Calculated properties

[ωB97M-V/C-PCM//B3LYP-D4] F⁻ attack on Si(OH)3–OB(OH)2 with Si–O bond rupture in water (molecular model of borosilicate glass), 3 additional explicit H₂O, etchant at 1 mol L⁻¹, associative reaction path (remark: this method missed its lab check): ΔG of the reactant complex vs. separated reactants (25 °C) = -1.5 kJ mol⁻¹, first transition-state free energy referenced to the reactants at infinite separation (silicon–fluorine bond formation, 25 °C) = 25.5 kJ mol⁻¹, G(adduct intermediate) − G(separated reactants) at 25 °C = -1.1 kJ mol⁻¹, Gibbs free energy of TS2 (Si–O bond cleavage) relative to the separated reactants at 25 °C = 39.7 kJ mol⁻¹, free energy of the product complex with respect to the isolated reactants at 25 °C = 9.5 kJ mol⁻¹
[r2SCAN+rVV10//rev-vdW-DF2] N overlayer of adatoms on Si-terminated Mo5Si3(110), simulation cell of 1.01 nm² in the surface plane (remark: not checked against measurements; lies above a mixture of thinner and denser layers in rev-vdW-DF2): mean formation energy per adsorbate at 4.0 per nm², against N2(g) = -0.86 eV, mean formation energy per adsorbate at 6.0 per nm², against N2(g) = -0.73 eV, mean formation energy per adsorbate at 8.0 per nm², against N2(g) = -0.68 eV
[RPBE//rev-vdW-DF2] dissociation step *RhCl(CO)2 → *RhCl(CO) + *CO on H/Rh(111) with 6.0 H atoms per nm² already on the surface, simulation cell of 1.01 nm² in the surface plane (remark: the saddle has no imaginary mode on a rigid slab; the saddle is mainly another motion than the bond's breaking): reaction barrier measured from the adsorbed reactant = 0.20 eV, TS energy vs. gas-phase reactant = -1.48 eV, transition-state energy relative to that on the clean surface, both referenced to the gas phase = 0.18 eV
[harmonic transition-state theory on RPBE//rev-vdW-DF2] CH3NC(CH3)NCH* → CH3NC(CH3)N* + CH* on Al-terminated RuAl(100) (remark: the program warned about an electronic state): log10 of the reverse rate constant in s⁻¹ at 300 °C, per site at unit coverages = 1.1
[r2SCAN on HSE06 geometries] sinoite (disilicon dinitride oxide), O-on-N antisite, charge -2, spin 1/2, about C1 symmetry, nucleus: Si with 1 O at 1.64 Å and 3 N at 1.71 to 1.73 Å, 3.17 Å from the atom with the most spin (remark: this charge is never the stable one; the isotropic part lacks core polarization): Fermi-contact hyperfine coupling a for silicon-29 = -49.9 MHz, axial component b of the ²⁹Si hyperfine tensor (A∥ = a + 2b) = -2.62 MHz
[optB88-vdW on rev-vdW-DF2 geometries] bare Cu(111), ordered monolayer of the alkyne C14H26 (R-C≡CH → RCC* + ½ H2, R = dodecyl), 5.21 molecules per nm², 2 per cell (remark: not checked against measurements): energy change per molecule on reaction of the gas with the uncoated surface (negative if energy is released) = -1.97 eV
[PBEsol on r2SCAN geometries] Ba atom inserted into amorphous Si3N4, charge q = 0, average of all cells (remark: not checked against measurements; a learned potential made the glass; the guest binds to a flaw of the glass in some cells; a lower path may be missing): migration energy barrier to a distance of 10 Å, referenced to the lowest site = 7.39 eV
[transition-state theory on HSE06-D3(BJ)//r2SCAN+rVV10] SiOCH model surface of methylated a-SiO2 (2.8 Si-CH3/nm², 1.4 OH/nm²), reaction [CH2O3S]H* + RuO4 → [CH2O3S]ORuO2(OH)* at a full inhibitor layer of methanesulfonic acid (bound by MeSO3H + OH* → CH3SO3* + H2O; 0.7 per nm²), 1.45 nm² slab cell, gas phase at 10 Pa (remark: not checked against measurements; an unconfirmed saddle; one patch of a glass that a learned potential made; the slab may have a lower form; with estimated vibrations): lg(k/s⁻¹) for the reaction starting from the adsorbed state, 250 °C = -3.2
[DFT-r2SCAN] cubic indium monophosphide in F-43m, H in an interstitial position complexed with a vacant In site, charge -2, C3v symmetry, local vibrational mode: the 2nd highest of 3, a bend or wag of H across its bond to P, 2-fold degenerate: H→D isotope shift of the defect's harmonic vibrational frequency = -154.9 cm-1, harmonic H/D frequency ratio with the defect's H replaced by D = 1.354
[DFT (LDA)] polar orthorhombic (Pca21) ZrO2 with Ba on 9.38% of the cation sites and compensating vacancies on 4.69% of the O sites, stress-free, one quasi-random Zr29Ba3O61 cell, single domain, axis 1 the long one and 3 along the polarization as counted from fluorite (remark: not checked against measurements; the polar phase is strongly distorted): C44 = 71 GPa, C55 = 43 GPa, C66 = 59 GPa
[transition-state theory on r2SCAN+rVV10] amorphous Si3N4 surface with 4.3 NH2 nm⁻² and 4.3 NH nm⁻², reaction Ru(tmm)(CO)3 → Ru(tmm)(CO)2* + CO (Ru(tmm)(CO)3 = tricarbonyl(trimethylenemethane)ruthenium) at a full inhibitor layer of benzenethiol (bound by PhSH + NH2* → C6H5S* + NH3; 3.4 per nm²), less one molecule per cell,, 1.16 nm² slab cell, gas phase at 10 Pa (remark: not checked against measurements; an unconfirmed saddle; its edge-sharing tetrahedra may be unusually reactive; one patch of a glass that a learned potential made; the slab has a lower form; with estimated vibrations): log10(ν / s⁻¹) of the reaction out of the adsorbed state at 250 °C = 13.5, lg(k/s⁻¹) for the reaction starting from the adsorbed state, 250 °C = -7.5
[r2SCAN+rVV10] free-standing Hf0.5Zr0.5O2 slab (parent phase: polar orthorhombic Pca21, orientation: (110), cation layers: 8), polar axis along c, alternating Hf and Zr planes, clean surfaces (remark: not checked against measurements; the k-mesh can miss a band edge): electron affinity from the bulk CBM, averaged over both surfaces = 1.57 eV
[LC-ωPBE-D3(BJ)/SMD//B3LYP-D4] aqueous cleavage of the B-O bond of B(OH)2-OSi(OH)3 (a cluster model of borosilicate glass) by water (helped by ethylenediamine), 3 additional explicit H₂O, etchant at 1 mol L⁻¹, associative reaction path (remark: this method missed its lab check; the change with temperature is unreliable): log10(k_Eyring/s⁻¹) per bond at 80 °C with 1 mol/L etchant = 5.6
[RPBE//rev-vdW-DF2] elementary step WOI2* + * → WI2* + O* on tetragonal WSi2(112) with Si termination (remark: the surface itself rearranges; the saddle has no imaginary mode on a rigid slab; the barrier may be too low, as DFT didn't follow the whole path): reaction barrier measured from the adsorbed reactant = 0.47 eV
[r2SCAN-D4//ωB97X-D3(BJ)] gaseous GeMe(OMe)2, name: dimethoxo(methyl)germanium (remark: not checked against measurements): vertical IP = 7.73 eV, adiabatic ionization energy = 6.67 eV, vertical electron affinity = 1.05 eV, adiabatic electron affinity (AEA) = 1.88 eV, vertical detachment energy of the anion = 2.47 eV
[ωB97M-V//ωB97X-D3(BJ)] gas-phase dissociation GeH2(tBu)⁺ → GeH2 + tBu⁺ (remark: not checked against measurements): D(0 K) = 1.40 eV